DFT results

Within r²SCAN, niobium disilicide (P3_112, trigonal) is found to have a cell length a of 4.794 angstrom and a length of lattice vector c of 6.582 angstrom.